Calculated properties

1. B3-type AlN with cation-site occupancies of 16.7% Mg and 8.33% V, stress-free, one quasi-random Al36Mg8V4N48 cell: r²SCAN+rVV10 (remark: not checked against measurements; a structure has almost no gap, so the k-mesh may be too coarse) ΔE vs. wurtzite (B4) 108.3 meV per formula unit
2. planar-constrained hexagonal h-AlN doped with Si on 6.25% of cation sites and charge-balanced by 2.08% cation vacancies, stress-free, one quasi-random Al44Si3N48 cell: r²SCAN+rVV10 (remark: not checked against measurements) ΔE vs. wurtzite (B4) 217.0 meV per formula unit
3. B3-type GaN with cation-site occupancies of 12.5% Mg and 12.5% Hf, stress-free, one quasi-random Ga36Mg6Hf6N48 cell: r²SCAN+rVV10 (remark: not checked against measurements) ΔE vs. wurtzite (B4) 15.9 meV per formula unit
4. rock salt-type Al0.83Sc0.17N:Lu (12.5% of cations), stress-free, one quasi-random Al34Sc8Lu6N48 cell: HSE06 on r²SCAN+rVV10 geometries (remark: the same calculation in r2SCAN+rVV10 missed its lab check) ΔE vs. wurtzite (B4) 206.9 meV per formula unit
5. zinc blende ZnO with Be on 25% of the cation sites, stress-free, one quasi-random Zn36Be12O48 cell: r2SCAN (remark: not checked against measurements) ΔE vs. wurtzite (B4) 13.3 meV per formula unit
6. layered hexagonal AlN doped with 50 cat% In, held flat, stress-free, one quasi-random Al24In24N48 cell: HSE06 on r²SCAN+rVV10 geometries (remark: not checked against measurements) ΔE vs. wurtzite (B4) 345.1 meV per formula unit
7. B3-type GaN with cation-site occupancies of 8.33% Zn and 4.17% Ta, stress-free, one quasi-random Ga42Zn4Ta2N48 cell: r²SCAN+rVV10 (remark: not checked against measurements) ΔE vs. wurtzite (B4) 47.8 meV per formula unit
8. rock salt-type GaN:Lu (25% of cations), stress-free, one quasi-random Ga36Lu12N48 cell: LDA (remark: the same calculation in r2SCAN+rVV10 missed its lab check) ΔE vs. wurtzite (B4) 498.0 meV per formula unit
9. rock salt-type Al0.67Sc0.33N:Y (16.7% of cations), stress-free, one quasi-random Al24Sc16Y8N48 cell: LDA (remark: the same calculation in r2SCAN+rVV10 missed its lab check) ΔE vs. wurtzite (B4) 13.4 meV per formula unit
10. zinc-blende-type AlN alloyed with Nd at a cation fraction of 25%, stress-free, one quasi-random Al36Nd12N48 cell: r2SCAN (remark: not checked against measurements) ΔE vs. wurtzite (B4) 103.0 meV per formula unit
11. rock salt-type Al0.75Sc0.25N:Y (16.7% of cations), stress-free, one quasi-random Al28Sc12Y8N48 cell: r²SCAN+rVV10 (remark: this method missed its lab check) ΔE vs. wurtzite (B4) 146.7 meV per formula unit
12. rock-salt AlN co-doped with 16.7 at.% Ca and 16.7 at.% Zr (cation basis), stress-free, one quasi-random Al32Ca8Zr8N48 cell: r2SCAN (remark: the same calculation in r2SCAN+rVV10 missed its lab check) ΔE vs. wurtzite (B4) 261.7 meV per formula unit
13. zinc blende Al0.75Sc0.25N with Ca on 2.08% of the cation sites and Zr on 2.08% of the cation sites, stress-free, one quasi-random Al34Sc12ZrCaN48 cell: r²SCAN+rVV10 (remark: not checked against measurements) ΔE vs. wurtzite (B4) 116.5 meV per formula unit
14. B3 (zinc blende) AlN substitutionally doped with 4.17 cation% Ca and 4.17 anion% O, stress-free, one quasi-random Al46Ca2N46O2 cell: PBEsol (remark: not checked against measurements) ΔE vs. wurtzite (B4) 52.3 meV per formula unit
15. zinc blende ZnO with uncompensated vacancies on 4.17% of the O sites, stress-free, Zn48O46 cell: HSE06 on r²SCAN+rVV10 geometries (remark: not checked against measurements) ΔE vs. wurtzite (B4) 21.9 meV per formula unit
16. Ti-substituted Al0.67Sc0.33N in the rocksalt structure (cation-site occupancy: 6.25% Ti, 2.08% compensating vacancies), stress-free, one quasi-random Al28Sc16Ti3N48 cell: HSE06 on r²SCAN+rVV10 geometries (remark: the same calculation in r2SCAN+rVV10 missed its lab check) ΔE vs. wurtzite (B4) 56.4 meV per formula unit